DFT results

MoZn [Fd-3m] was studied in DFT (r2SCAN), where its crystal density equals 9.24 g/cm^3, its energy above the convex hull of competing phases equals 173 meV/atom, its energy of cohesion equals 3.43 eV per atom and its DOS at E_F equals 0.41 per eV per atom.